When the gas-phase reaction Si2Cl6 → SiCl3 + SiCl3 is calculated with CCSD(T)//PBE0-D3(BJ), the bond dissociation enthalpy (BDE) at 298 K is 323.8 kJ/mol. We ran ωB97M-V//PBE0-D3(BJ) on the gas-phase reaction BiMe2(NMe2) → BiMe2 + NMe2 (remark: not checked against measurements) and found that its bond dissociation enthalpy (BDE) at 298 K is 177.2 kJ/mol, its Δ_rG (298 K, 1 bar) is 124 kJ/mol, its Δ_rG (500 K, 1 bar) is 87 kJ/mol and its Δ_rG (700 K, 1 bar) is 51 kJ/mol. We ran r2SCAN-D4//PBE0-D3(BJ) on the gas-phase reaction ReCp(vtms)(CO)2 → ReCp(vtms)(CO) + CO (vtms: vinyltrimethylsilane) (remark: not checked against measurements) and found that its bond dissociation enthalpy (BDE) at 298 K is 241.9 kJ/mol. When the gas-phase reaction CuCl(OH2) → CuCl + H2O is calculated with PBE0-D3(BJ) (remark: this method missed its lab check), the bond dissociation enthalpy (BDE) at 298 K is 112.7 kJ/mol and the entropy of reaction at 298 K and 1 bar is 124 J/(mol K). When the gas-phase reaction ZrCl3(NiPr2) → ZrCl3 + NiPr2 is calculated with r2SCAN-D4//PBE0-D3(BJ) (remark: not checked against measurements), the bond dissociation enthalpy (BDE) at 298 K is 364.1 kJ/mol. When the gas-phase reaction TiI(NMe2)3 → TiI(NMe2)2 + NMe2 is calculated with ωB97M-V//PBE0-D3(BJ) (remark: not checked against measurements; unsure, as CCSD(T) disagrees), the bond dissociation enthalpy (BDE) at 298 K is 316.6 kJ/mol, the Δ_rG (298 K, 1 bar) is 253 kJ/mol, the Δ_rG (500 K, 1 bar) is 209 kJ/mol and the Δ_rG (700 K, 1 bar) is 167 kJ/mol. We ran ωB97M-V//PBE0-D3(BJ) on the gas-phase reaction Zr(NHMe)4 → Zr(NHMe)3 + NHMe (remark: not checked against measurements) and found that its bond dissociation enthalpy (BDE) at 298 K is 383.3 kJ/mol, its Δ_rG (298 K, 1 bar) is 332 kJ/mol, its Δ_rG (500 K, 1 bar) is 296 kJ/mol and its Δ_rG (700 K, 1 bar) is 260 kJ/mol. We ran ωB97M-V//PBE0-D3(BJ) on the gas-phase reaction TaEt5 → TaEt4 + Et and found that its bond dissociation enthalpy (BDE) at 298 K is 222.2 kJ/mol, its Δ_rG (298 K, 1 bar) is 151 kJ/mol, its Δ_rG (500 K, 1 bar) is 107 kJ/mol and its Δ_rG (700 K, 1 bar) is 64 kJ/mol. When the gas-phase reaction GaMe2 → GaMe + Me is calculated with ωB97M(2)//PBE0-D3(BJ) (remark: not checked against measurements), the bond dissociation enthalpy (BDE) at 298 K is 141.2 kJ/mol. We ran PBE0-D3(BJ) on the gas-phase reaction Ti(vinyl)(OMe)3 → Ti(OMe)3 + vinyl (remark: not checked against measurements) and found that its bond dissociation enthalpy (BDE) at 298 K is 263.2 kJ/mol and its entropy of reaction at 298 K and 1 bar is 203 J/(mol K). We ran PBE0-D3(BJ) on the gas-phase reaction SiCl3(StBu) → SiCl3 + StBu (remark: not checked against measurements) and found that its bond dissociation enthalpy (BDE) at 298 K is 352.6 kJ/mol and its entropy of reaction at 298 K and 1 bar is 185 J/(mol K). We ran ωB97M(2)//PBE0-D3(BJ) on the gas-phase reaction RuI3 → RuI2 + I (remark: not checked against measurements; spin-orbit coupling is treated only roughly) and found that its bond dissociation enthalpy (BDE) at 298 K is 172.5 kJ/mol. We ran ωB97M-V//PBE0-D3(BJ) on the gas-phase reaction Cd(OEt)2 → Cd(OEt) + OEt (remark: not checked against measurements) and found that its bond dissociation enthalpy (BDE) at 298 K is 279.6 kJ/mol, its Δ_rG (298 K, 1 bar) is 223 kJ/mol, its Δ_rG (500 K, 1 bar) is 182 kJ/mol and its Δ_rG (700 K, 1 bar) is 140 kJ/mol. When the gas-phase reaction RuCp(dmpd) → RuCp + dmpd (dmpd: 2,4-dimethylpentadienyl) is calculated with ωB97M-V//PBE0-D3(BJ) (remark: not checked against measurements; unsure, as CCSD(T) disagrees), the bond dissociation enthalpy (BDE) at 298 K is 500.0 kJ/mol, the Δ_rG (298 K, 1 bar) is 434 kJ/mol, the Δ_rG (500 K, 1 bar) is 390 kJ/mol and the Δ_rG (700 K, 1 bar) is 346 kJ/mol. We ran PBE0-D3(BJ) on the gas-phase reaction InMe2 → InMe + Me (remark: not checked against measurements) and found that its bond dissociation enthalpy (BDE) at 298 K is 112.4 kJ/mol and its entropy of reaction at 298 K and 1 bar is 114 J/(mol K). We ran r2SCAN-D4//PBE0-D3(BJ) on the gas-phase reaction AsF → As + F and found that its bond dissociation enthalpy (BDE) at 298 K is 417.4 kJ/mol.